Computed values

La2Ni4GeSb3 in No. 115, (112) surface | DFT-r2SCAN (remark: on (112), O next to La, H to La and Ni) | r2SCAN activation energy for dissociation of adsorbed H2O: 0.59 eV | dissociative chemisorption energy of H2O with fragments on neighbouring sites at the r²SCAN level: -1.16 eV | H2O dissociation TS energy (r2SCAN): -0.354 eV
Ag2Ga in No. 189, (11-21) surface | DFT-r2SCAN (remark: on the AgGa side of (11−21), O next to Ag, H to Ga) | r2SCAN activation energy for dissociation of adsorbed H2O: 1.23 eV | dissociative adsorption barrier of gas-phase H2O (r2SCAN): 0.93 eV | H2O dissociation TS energy (r2SCAN): 0.932 eV
HfTi3N in Pmn21, (010) surface | DFT-r2SCAN (remark: on (010), O next to Hf and Ti, H to Ti) | r2SCAN activation energy for dissociation of adsorbed H2O: 0.12 eV | dissociative chemisorption energy of H2O with fragments on neighbouring sites at the r²SCAN level: -3.76 eV | H2O dissociation TS energy (r2SCAN): -1.052 eV
LiMnZn6 in No. 123, (112) surface | DFT-r2SCAN (remark: on (112), O nearest to Li and Zn, H to Zn) | r2SCAN activation energy for dissociation of adsorbed H2O: 0.97 eV | dissociative adsorption barrier of gas-phase H2O (r2SCAN): 0.42 eV | H2O dissociation TS energy (r2SCAN): 0.415 eV
A15 Nb3Sn in Pm-3n, (100) surface | DFT-r2SCAN (remark: on (100), next to Nb) | r2SCAN activation energy for dissociation of adsorbed H2O: 0.28 eV | H2O dissociation TS energy (r2SCAN): -0.566 eV | dissociative chemisorption energy of H2O with fragments on neighbouring sites at the r²SCAN level: -2.61 eV
TaFeB3 in Cmcm, (131) surface | DFT-r2SCAN (remark: on (131), O next to Ta, H to B and Ta) | r2SCAN activation energy for dissociation of adsorbed H2O: 0.74 eV | H2O dissociation TS energy (r2SCAN): -0.126 eV
W2Ga5 in No. 127, (201) surface | DFT-r2SCAN (remark: on the Ga side of (201), O next to W, H to Ga and W) | r2SCAN activation energy for dissociation of adsorbed H2O: 0.93 eV | dissociative adsorption barrier of gas-phase H2O (r2SCAN): 0.16 eV | dissociative chemisorption energy of H2O with fragments on neighbouring sites at the r²SCAN level: -0.82 eV | H2O dissociation TS energy (r2SCAN): 0.164 eV
Zr8N7 in No. 12, (221) surface | DFT-r2SCAN (remark: on (221), nearest to Zr) | r2SCAN activation energy for dissociation of adsorbed H2O: 0.18 eV | H2O dissociation TS energy (r2SCAN): -0.559 eV
γ′-Ni3Al in No. 221, (111) surface | DFT-r2SCAN (remark: on (111), O next to Al, H to Al and Ni) | r2SCAN activation energy for dissociation of adsorbed H2O: 0.47 eV | dissociative adsorption barrier of gas-phase H2O (r2SCAN): 0.16 eV | H2O dissociation TS energy (r2SCAN): 0.155 eV
LaNi2Si in Cmcm, (131) surface | DFT-r2SCAN (remark: on (131), O next to La, H to La and Ni) | r2SCAN activation energy for dissociation of adsorbed H2O: 0.19 eV | H2O dissociation TS energy (r2SCAN): -0.661 eV
double perovskite Ba2MnWO6, (111) surface | DFT-r2SCAN (remark: on (111), O next to Ba and Mn, H to Ba, Mn and O) | r2SCAN activation energy for dissociation of adsorbed H2O: 0.16 eV
ThGe2 in Cmmm, (010) surface | DFT-r2SCAN (remark: on (010), O next to Th, H to Ge and Th) | r2SCAN activation energy for dissociation of adsorbed H2O: 0.45 eV | H2O dissociation TS energy (r2SCAN): -0.423 eV | dissociative chemisorption energy of H2O with fragments on neighbouring sites at the r²SCAN level: -1.29 eV
Ni7Pt4 in No. 2, (01-3) surface | DFT-r2SCAN (remark: on (01−3), O next to Ni, H to Pt) | r2SCAN activation energy for dissociation of adsorbed H2O: 0.70 eV | dissociative adsorption barrier of gas-phase H2O (r2SCAN): 0.07 eV | dissociative chemisorption energy of H2O with fragments on neighbouring sites at the r²SCAN level: -0.76 eV | H2O dissociation TS energy (r2SCAN): 0.071 eV
Co3Be5 in No. 229, (110) surface | DFT-r2SCAN (remark: on the CoBe3 side of (110), O next to Be and Co, H to Co) | r2SCAN activation energy for dissociation of adsorbed H2O: 0.66 eV | H2O dissociation TS energy (r2SCAN): -0.052 eV | dissociative chemisorption energy of H2O with fragments on neighbouring sites at the r²SCAN level: -1.70 eV
SmTl3 in Pm-3m, (111) surface | DFT-r2SCAN (remark: on (111), O next to Sm, H to Sm and Tl) | r2SCAN activation energy for dissociation of adsorbed H2O: 0.92 eV | dissociative adsorption barrier of gas-phase H2O (r2SCAN): 0.13 eV | dissociative chemisorption energy of H2O with fragments on neighbouring sites at the r²SCAN level: -0.75 eV | H2O dissociation TS energy (r2SCAN): 0.128 eV
HgTi3N2 in No. 194, (10-10) surface | DFT-r2SCAN (remark: on (10−10), next to Ti) | r2SCAN activation energy for dissociation of adsorbed H2O: 0.29 eV | dissociative chemisorption energy of H2O with fragments on neighbouring sites at the r²SCAN level: -3.13 eV | H2O dissociation TS energy (r2SCAN): -0.622 eV
Hf2Ni3Si in No. 194, (10-12) surface | DFT-r2SCAN (remark: on (10−12), O next to Hf, H to Hf and Ni) | r2SCAN activation energy for dissociation of adsorbed H2O: 0.20 eV | dissociative chemisorption energy of H2O with fragments on neighbouring sites at the r²SCAN level: -2.96 eV | H2O dissociation TS energy (r2SCAN): -0.953 eV
ordered Ta0.25Nb0.75C in No. 65, (201) surface | DFT-r2SCAN (remark: on (201), O next to Ta, H to C and Ta) | r2SCAN activation energy for dissociation of adsorbed H2O: 0.58 eV | H2O dissociation TS energy (r2SCAN): -0.028 eV
Zr3Ru4In in No. 229, (110) surface | DFT-r2SCAN (remark: on the ZrRu side of (110), O next to Zr, H to Ru) | r2SCAN activation energy for dissociation of adsorbed H2O: 0.27 eV | H2O dissociation TS energy (r2SCAN): -0.611 eV
ullmannite-type PdSbTe, (100) surface | DFT-r2SCAN (remark: on (100), O next to Sb, H to Pd) | r2SCAN activation energy for dissociation of adsorbed H2O: 1.44 eV | dissociative adsorption barrier of gas-phase H2O (r2SCAN): 1.24 eV | dissociative chemisorption energy of H2O with fragments on neighbouring sites at the r²SCAN level: 0.59 eV | H2O dissociation TS energy (r2SCAN): 1.24 eV
ordered Hf0.75Ti0.25C in No. 123, (001) surface | DFT-r2SCAN (remark: on the second side of (001), O next to Hf, H to C and Hf) | r2SCAN activation energy for dissociation of adsorbed H2O: 0.34 eV | H2O dissociation TS energy (r2SCAN): -0.358 eV
RuBe3 in No. 139, (112) surface | DFT-r2SCAN (remark: on (112), nearest to Be) | r2SCAN activation energy for dissociation of adsorbed H2O: 0.30 eV | H2O dissociation TS energy (r2SCAN): -0.238 eV
Y5AsTe4 in No. 139, (001) surface | DFT-r2SCAN (remark: on the second side of (001), next to Y) | r2SCAN activation energy for dissociation of adsorbed H2O: 1.57 eV | dissociative adsorption barrier of gas-phase H2O (r2SCAN): 0.94 eV | dissociative chemisorption energy of H2O with fragments on neighbouring sites at the r²SCAN level: -1.18 eV | H2O dissociation TS energy (r2SCAN): 0.936 eV
Hf3FeN in No. 63, (130) surface | DFT-r2SCAN (remark: on (130), nearest to Hf) | r2SCAN activation energy for dissociation of adsorbed H2O: 0.16 eV | H2O dissociation TS energy (r2SCAN): -0.696 eV